Simulation summary

- Fe3O4 (Cmcm): DFT (r2SCAN) ρ_calc 5.71 g/cm3, ΔE vs. competing phases 108 meV per atom, cohesion energy 5.15 eV per atom; vs expt.: Fe3O4 (Fd-3m): cohesive energy = 5 eV per atom (heat of atomization of crystalline solid); Fe3O4 (magnetite, Fd-3m): density = 5.2 g/cm³ (synthetic)
- Li6Mg7Ge2As4 (#156): DFT (r2SCAN) formation energy -0.69 eV per atom